Computed values

Calculations on the gas-phase dissociative ionization e⁻ + ZrMeF3 → ZrF3⁺ + CH3 + 2 e⁻ with r2SCAN-D4//ωB97X-D3(BJ) (remark: not checked against measurements) yield a 0 K thermochemical limit for the reaction of 10.82 eV. With LAK with a full core hole on r2SCAN geometries, we obtain for an O atom (of a hydroxyl; neighbours Ga at 1.88 Å (which has 4 O), Zn at 1.97 Å (4 O), Zn at 2.39 Å (5 O); H at 0.981 Å; 0.98 Å from the defect) at interstitial H (charge +1; as a hydroxyl; nearest metals Ga at 2.3 Å, Zn at 2.4 Å, Zn at 2.7 Å, Zn at 2.7 Å and Ga at 3.2 Å) in amorphous phase of In-Ga-Zn-O with 1:3:2 cation stoichiometry (broadened by 1 eV, energy scale aligned to the experimental peak of ZnO) (remark: such values missed their lab check; a learned potential made the glass) a photon energy at which the O K-edge absorption cross section first reaches 0.25 Mb of 534.34 eV, a normalized first moment of the O K-edge XAS spectrum over 528–548 eV of 539.45 eV, an oxygen K-edge absorption peak energy (1st of 2 peaks) of 537.3 eV and an O K-edge XAS peak position (peak 2 of 2) of 543.8 eV. With HSE06 hybrid DFT, we obtain for a regular O atom near the interface of amorphous HfO2 on amorphous InGa3Zn2O8 (4.1 Å into the amorphous InGa3Zn2O8 from interface 1, total charge +1, reaction: O-H → H on another O, sought towards the channel's middle) (remark: one path at one site in one model; not checked against measurements) an energy barrier from the initial state to the transition state of 0.29 eV, a reverse reaction barrier of 0.11 eV and an energy of reaction (final minus initial state) of 0.18 eV. With optB88-vdW//rev-vdW-DF2, we obtain for the reaction Ti(N(CH3)2)(NH3)(Cp)* → Ti(N(CH3)2)(NH2)(Cp)* + H* on N/Ti-terminated TiN(100) (remark: this method puts whole depositions too far uphill) a reaction energy at infinite separation of the adsorbed species of -0.89 eV.